{"formula": "In_Hf near the a-HfO2/a-InGa3Zn2O8 interface", "case": "within a-HfO2, 0.6 Å beyond interface 2, first shell of 6 O", "xc": "DFT-r2SCAN", "remark": "one site in one model; a metastable level in HSE06; includes a wider rearrangement of the stack; involves a charge at which the stack's own anions bond to each other; not converged with the cell's size; the same calculation in HSE06 missed its lab check", "trap energy ET − EV for the +1/0 transition, with respect to the a-InGa3Zn2O8 valence band [eV]": 1.01}
{"formula": "O vacancy with added N near the amorphous Al2O3/amorphous InGa3Zn2O8 interface", "case": "a-InGa3Zn2O8 side of interface 2, d = 0.8 Å", "xc": "TASK", "remark": "one site in one model; a metastable level in HSE06; the glass itself may hold the carrier; the passivant doesn't stay bonded at the defect; includes a wider rearrangement of the stack; an unsure charge correction; the same calculation in HSE06 missed its lab check", "trap energy ET − EV for the +4/+3 transition, with respect to the a-InGa3Zn2O8 valence band [eV]": 2.12}